Simulation summary

At the harmonic transition-state theory on r2SCAN+rVV10//rev-vdW-DF2 level, the CCCC(C)O* → CCCCC* + O* step on the (101) face of Al/Cu-terminated θ-CuAl2 (remark: the same calculation in rev-vdW-DF2 missed its lab check on barriers; the surface itself rearranges) shows a decadic logarithm of the forward rate coefficient in s⁻¹ at 200 °C of 4.4, a decadic logarithm of the forward rate coefficient in s⁻¹ at 300 °C of 6.0, a decadic logarithm of the forward rate coefficient in s⁻¹ at 400 °C of 7.1 and a log10 of the reverse rate constant in s⁻¹ at 300 °C, per site at unit coverages of -3.5. At the HSE06 level, Ti on Hf's site next to interstitial H in monoclinic HfO2 in P21/c (net spin 0 μB at charge -1 and 1 μB at charge -2, in a metastable form at charge -2) (remark: one charge is never the lowest (negative U); the pair isn't bound at some charges; the host also self-traps holes; such values missed their lab check) shows an emission FWHM at 0 K for hole capture in charge state -2 of 0.52 eV. At the PBEsol on r2SCAN geometries level, an La atom dissolved interstitially in amorphous Cu50Ta50 (relaxation started from the biggest holes in the network, averaged over sites) (remark: not checked against measurements; a learned potential made the glass; other atoms move most in some hops) shows an E_sol(TS) of the lowest-barrier hop, ref. bulk La of 3.01 eV. At the r²SCAN level, an ordered alloy formed by replacing 1 out of every 16 Si atoms with Te in silicon in Fd-3m, no. 227 (R3m Si15Te cell, zero net charge, (111)[11-2] shear deformation with all other strains free to relax) (remark: the structure may change to another form before the highest stress; the cell distorts with no load, and only one orientation of that was followed; a metastable form, as the cell has a lower one with no load) shows a normal strain εn across the shear plane at γ = 10.5% of -0.5 %, a normal strain εn across the shear plane at γ = 14% of -0.2 %, a normal strain εn across the shear plane at γ = 17.5% of 0.0 %, a normal strain εn across the shear plane at γ = 21% of 0.1 %, a normal strain εn across the shear plane at γ = 24.5% of 0.0 % and a normal strain εn across the shear plane at γ = 28% of -0.3 %. At the r²SCAN level, Sc at the Si position complexed with Be at the Si position in 4H-silicon carbide (4H polytype, charge -1, C1 symmetry, local vibrational mode: the only one, mostly of atoms other than the defect's Be, in a phonon gap) (remark: the structure may be metastable in r2SCAN; the structure changed as it relaxed) shows a fraction of the mode's kinetic energy on a C atom 1.82 Å from the defect's Be atom of 0.39, a fraction of the mode's kinetic energy on a C atom 1.81 Å from the defect's Be atom of 0.13, a mode kinetic energy fraction on the defect Be of 0.07 and a fraction of the mode's kinetic energy on a C atom 1.77 Å from the defect's Be atom of 0.02. At the r2SCAN+rVV10 level, the reaction O-Zr(NEtMe)3* + OH → O-Zr(NEtMe)2(NMeCHMe)* + H2O (hydrogen abstraction by a radical; following O-H* + Zr(NEtMe)4 → O-Zr(NEtMe)3* + HNEtMe; the grafted Zr is bonded to one O and one OH of the surface) on SiO2(101) (α-cristobalite, 4.9 single silanols/nm²) (1.63 nm² surface cell) shows a shift in the cell's dipole toward the vacuum after the step and purge of any gaseous product, referenced to the pre-step surface of 0.11 e Å. According to rev-vdW-DF2, the reaction ScCp3* → Sc(cyclo[CCHCHCHCH])Cp2* + H* on Al/Sc-terminated Al3Sc(111) precovered with 6.9 CH3 per nm² (2.03 nm² surface supercell) (remark: this method missed its lab check on clean surfaces' barriers; the surface itself rearranges; the layer rearranges into a higher form than its reference, and a lower one may exist; it binds differently on the clean surface) has a transition-state energy relative to that on the clean surface, both referenced to the gas phase of 1.11 eV. According to LDA, (Y, V) co-doped monoclinic ZrO2 (P21/c) with 6.25% Y and 6.25% V on the cation sites (fully relaxed, single Zr28Y2V2O64 SQS) has an average clamped static dielectric constant of 22.0, a lowest principal static κ at fixed strain of 17.0, an intermediate principal static dielectric constant at constant strain of 23.4 and a largest principal static εr at constant strain of 25.8.